Simulation summary

Q: What does GGA-PBEsol give for Sr3Ti2O7 in the Ruddlesden-Popper structure with lanthanum on strontium sites and scandium on titanium sites (2 La and 2 Sc in 2 formula units) (lowest arrangement found, stress-free, space group P-1, the ideal Ruddlesden-Popper cell's axes a ≤ b, single domain at 0 K and fixed strain) (remark: the same calculation in r2SCAN+rVV10 missed its lab check)?
A: The minimum principal static relative permittivity is 29.0, the intermediate principal static relative permittivity is 33.6 and the static relative permittivity ε_r (maximum principal value) is 43.3.

Task: estimate the r²SCAN+rVV10 with PBEsol's Born charges and ε∞ result for Mg-doped SrHfO3 perovskite (1 Mg replacing Sr per 8 f.u.) (stress-free, space group Pm, pseudocubic axes a ≤ b ≤ c, single domain at 0 K and fixed strain) (remark: this method missed its lab check).
Answer: minimum principal static relative permittivity 22.6, intermediate principal static relative permittivity 25.1 and static relative permittivity ε_r (maximum principal value) 28.1

Q: What does DFT-LDA give for rutile TiO2 with 1 Sb for Ti and 1 N for O in 8 formula units (lowest arrangement found, stress-free, space group Imm2, the ideal rutile cell's axes a ≤ b, single domain at 0 K and fixed strain) (remark: the same calculation in r2SCAN+rVV10 missed its lab check; functionals disagree on how polar it is; undoped rutile TiO2 comes out much too soft)?
A: The minimum principal static relative permittivity is 88.0, the intermediate principal static relative permittivity is 165 and the static relative permittivity ε_r (maximum principal value) is 167.

Q: What does GGA-PBEsol give for a coherent rutile TiO2/ZrO2 multilayer with periodic (001) stacking (7 and 1 cation planes in turn, stress-free, space group Pmna, the ideal rutile cell's axes a ≤ b, single domain at 0 K and fixed strain) (remark: the same calculation in r2SCAN+rVV10 missed its lab check; undoped rutile TiO2 comes out much too soft)?
A: The minimum principal static relative permittivity is 161, the intermediate principal static relative permittivity is 169 and the static relative permittivity ε_r (maximum principal value) is 347.

Task: estimate the DFT-LDA result for anatase-type TiO2 containing 1 oxygen vacancy and 2 Ti-site Lu for every 12 formula units (lowest arrangement found, stress-free, space group P1, the ideal anatase cell's axes a ≤ b, single domain at 0 K and fixed strain) (remark: the same calculation in r2SCAN+rVV10 missed its lab check).
Answer: minimum principal static relative permittivity 20.6, intermediate principal static relative permittivity 36.5 and static relative permittivity ε_r (maximum principal value) 43.0

Q: What does GGA-PBEsol give for rutile-type TiO2 with 1 substitutional Nd on the Ti sublattice and 1 interstitial H per 8-formula-unit cell (lowest arrangement found, stress-free, space group P1, the ideal rutile cell's axes a ≤ b, single domain at 0 K and fixed strain) (remark: the same calculation in r2SCAN+rVV10 missed its lab check; the rutile cell is partly reconstructed; the cell is polar, so this may be a frozen ferroelectric's response; undoped rutile TiO2 comes out much too soft)?
A: The minimum principal static relative permittivity is 19.0, the intermediate principal static relative permittivity is 53.4 and the static relative permittivity ε_r (maximum principal value) is 62.8.

Task: estimate the r²SCAN+rVV10 with PBEsol's Born charges and ε∞ result for perovskite CaTiO3 with 2 Nb for Ti and 1 Ca vacancy in 8 formula units (lowest arrangement found, stress-free, space group P1, pseudocubic axes a ≤ b ≤ c, single domain at 0 K and fixed strain) (remark: this method missed its lab check; the cell is polar, so this may be a frozen ferroelectric's response; r2SCAN+rVV10 overestimates undoped CaTiO3's permittivity).
Answer: minimum principal static relative permittivity 76.5, intermediate principal static relative permittivity 111 and static relative permittivity ε_r (maximum principal value) 133

Q: What does r²SCAN+rVV10 with PBEsol's Born charges and ε∞ give for Zr-doped CaTiO3 perovskite (7 Zr replacing Ti per 8 f.u.) (one quasi-random cell, stress-free, space group P-1, pseudocubic axes a ≤ b ≤ c, single domain at 0 K and fixed strain) (remark: this method missed its lab check; r2SCAN+rVV10 overestimates undoped CaTiO3's permittivity)?
A: The minimum principal static relative permittivity is 45.8, the intermediate principal static relative permittivity is 48.0 and the static relative permittivity ε_r (maximum principal value) is 79.0.

Task: estimate the DFT-LDA result for Ruddlesden-Popper Sr3Ti2O7 with 2 Sn for Ti in 2 formula units (lowest arrangement found, stress-free, space group P21/m, the ideal Ruddlesden-Popper cell's axes a ≤ b, single domain at 0 K and fixed strain) (remark: the same calculation in r2SCAN+rVV10 missed its lab check).
Answer: minimum principal static relative permittivity 17.7, intermediate principal static relative permittivity 22.3 and static relative permittivity ε_r (maximum principal value) 35.7

Task: estimate the DFT-LDA result for TiO2 with a rutile-type crystal structure ((111) film at +0.5% biaxial strain, space group C2/m, the ideal rutile cell's axes a ≤ b, single domain at 0 K and fixed strain) (remark: the same calculation in r2SCAN+rVV10 missed its lab check; undoped rutile TiO2 comes out much too soft).
Answer: minimum principal static relative permittivity 198, intermediate principal static relative permittivity 286 and static relative permittivity ε_r (maximum principal value) 454

Q: What does DFT-LDA give for a SrTiO3–SrZrO3 perovskite superlattice with (111) orientation (2 and 2 cation planes in turn, stress-free, space group Pc, pseudocubic axes a ≤ b ≤ c, single domain at 0 K and fixed strain) (remark: the same calculation in r2SCAN+rVV10 missed its lab check; omits the quantum motion that keeps real SrTiO3 non-polar)?
A: The minimum principal static relative permittivity is 68.1, the intermediate principal static relative permittivity is 95.1 and the static relative permittivity ε_r (maximum principal value) is 120.

Q: What does r²SCAN+rVV10 with PBEsol's Born charges and ε∞ give for anatase-type TiO2 containing 1 oxygen vacancy and 2 Ti-site Al for every 8 formula units (lowest arrangement found, (001) film at -2% biaxial strain, space group P1, the ideal anatase cell's axes a ≤ b, single domain at 0 K and fixed strain) (remark: this method missed its lab check; the anatase cell is partly reconstructed; functionals give different forms of the anatase cell)?
A: The minimum principal static relative permittivity is 20.6, the intermediate principal static relative permittivity is 21.1 and the static relative permittivity ε_r (maximum principal value) is 32.0.

Q: What does GGA-PBEsol give for anatase-type TiO2 doped with 1 Ti-site Nd and 1 O-site F per 8 formula units (lowest arrangement found, stress-free, space group Cm, the ideal anatase cell's axes a ≤ b, single domain at 0 K and fixed strain) (remark: the same calculation in r2SCAN+rVV10 missed its lab check; a very soft mode makes the permittivity uncertain along one axis; functionals disagree over twofold along one direction; the cell is polar, so this may be a frozen ferroelectric's response)?
A: The minimum principal static relative permittivity is 26.0, the intermediate principal static relative permittivity is 40.1 and the static relative permittivity ε_r (maximum principal value) is 488.

Task: estimate the DFT-LDA result for a coherent rutile TiO2/SiO2 multilayer with periodic (101) stacking (1 and 1 cation planes in turn, stress-free, space group P21, the ideal rutile cell's axes, single domain at 0 K and fixed strain) (remark: the same calculation in r2SCAN+rVV10 missed its lab check; the cell is polar, so this may be a frozen ferroelectric's response; undoped rutile TiO2 comes out much too soft).
Answer: minimum principal static relative permittivity 28.1, intermediate principal static relative permittivity 62.9 and static relative permittivity ε_r (maximum principal value) 65.5

Q: What does GGA-PBEsol give for SrZrO3 (perovskite) ((001) film at -2% biaxial strain, space group P21/m, pseudocubic axes a ≤ b, single domain at 0 K and fixed strain) (remark: not checked against measurements)?
A: The minimum principal static relative permittivity is 27.5, the intermediate principal static relative permittivity is 31.7 and the static relative permittivity ε_r (maximum principal value) is 47.3.

Q: What does DFT-LDA give for BaTiO3 (perovskite) ((001) film clamped to the lattice of SrMoO3, space group Cm, pseudocubic axes a ≤ b, single domain at 0 K and fixed strain) (remark: the same calculation in r2SCAN+rVV10 missed its lab check; the cell is polar, so this may be a frozen ferroelectric's response)?
A: The minimum principal static relative permittivity is 39.0, the intermediate principal static relative permittivity is 387 and the static relative permittivity ε_r (maximum principal value) is 540.

Task: estimate the r²SCAN+rVV10 with PBEsol's Born charges and ε∞ result for a rutile cell of 8 TiO2 formula units in which silicon replaces 1 of the titanium atoms ((001) film at 0% biaxial strain, space group C2/m, the ideal rutile cell's axes a ≤ b, single domain at 0 K and fixed strain) (remark: this method missed its lab check; undoped rutile TiO2 comes out much too soft).
Answer: minimum principal static relative permittivity 78.0, intermediate principal static relative permittivity 91.9 and static relative permittivity ε_r (maximum principal value) 119

Q: What does GGA-PBEsol give for CaTiO3 (perovskite) ((111) film clamped to the lattice of SrRuO3, space group Pc, pseudocubic axes a ≤ b ≤ c, single domain at 0 K and fixed strain) (remark: the same calculation in r2SCAN+rVV10 missed its lab check; the cell is polar, so this may be a frozen ferroelectric's response; r2SCAN+rVV10 overestimates undoped CaTiO3's permittivity)?
A: The minimum principal static relative permittivity is 69.0, the intermediate principal static relative permittivity is 199 and the static relative permittivity ε_r (maximum principal value) is 238.

Q: What does DFT-LDA give for a coherent rutile TiO2/HfO2 multilayer with periodic (001) stacking (3 and 1 cation planes in turn, stress-free, space group Imma, the ideal rutile cell's axes a ≤ b, single domain at 0 K and fixed strain) (remark: the same calculation in r2SCAN+rVV10 missed its lab check; undoped rutile TiO2 comes out much too soft)?
A: The minimum principal static relative permittivity is 40.0, the intermediate principal static relative permittivity is 89.3 and the static relative permittivity ε_r (maximum principal value) is 195.

Q: What does DFT-LDA give for indium- and tantalum-doped TiO2 anatase (2 In and 2 Ta in place of titanium in 8 formula units) (lowest arrangement found, stress-free, space group P-1, the ideal anatase cell's axes a ≤ b, single domain at 0 K and fixed strain) (remark: the same calculation in r2SCAN+rVV10 missed its lab check)?
A: The minimum principal static relative permittivity is 15.2, the intermediate principal static relative permittivity is 43.2 and the static relative permittivity ε_r (maximum principal value) is 59.8.

Task: estimate the GGA-PBEsol result for perovskite SrTiO3 containing 1 Sr vacancy and 2 interstitial H per 8 formula units (lowest arrangement found, stress-free, space group Pm, pseudocubic axes a ≤ b ≤ c, single domain at 0 K and fixed strain) (remark: the same calculation in r2SCAN+rVV10 missed its lab check; the cell is polar, so this may be a frozen ferroelectric's response; omits the quantum motion that keeps real SrTiO3 non-polar).
Answer: minimum principal static relative permittivity 37.5, intermediate principal static relative permittivity 119 and static relative permittivity ε_r (maximum principal value) 211

Q: What does r²SCAN+rVV10 with PBEsol's Born charges and ε∞ give for Sr2TiO4 in the Ruddlesden-Popper structure with lanthanum on strontium sites and aluminum on titanium sites (1 La and 1 Al in 4 formula units) (lowest arrangement found, stress-free, space group Pmm2, the ideal Ruddlesden-Popper cell's axes a ≤ b, single domain at 0 K and fixed strain) (remark: this method missed its lab check)?
A: The minimum principal static relative permittivity is 19.6, the intermediate principal static relative permittivity is 43.9 and the static relative permittivity ε_r (maximum principal value) is 44.9.

Task: estimate the DFT-LDA result for rutile TiO2 with 1 Ti replaced by Al and 1 O by F in a supercell of 8 formula units (lowest arrangement found, (110) film clamped to the lattice of RuO2, space group Cm, the ideal rutile cell's axes a ≤ b, single domain at 0 K and fixed strain) (remark: the same calculation in r2SCAN+rVV10 missed its lab check; the cell is polar, so this may be a frozen ferroelectric's response; undoped rutile TiO2 comes out much too soft).
Answer: minimum principal static relative permittivity 77.8, intermediate principal static relative permittivity 107 and static relative permittivity ε_r (maximum principal value) 195

Task: estimate the r²SCAN+rVV10 with PBEsol's Born charges and ε∞ result for SrTiO3 (perovskite) ((110) film clamped to the lattice of CaRuO3, space group Imm2, pseudocubic axes a ≤ b, single domain at 0 K and fixed strain) (remark: this method missed its lab check; a very soft mode makes the permittivity uncertain normal to the film; functionals disagree over twofold along one direction; functionals disagree on whether it's polar; the cell is polar, so this may be a frozen ferroelectric's response; omits the quantum motion that keeps real SrTiO3 non-polar).
Answer: minimum principal static relative permittivity 112, intermediate principal static relative permittivity 450 and static relative permittivity ε_r (maximum principal value) 1220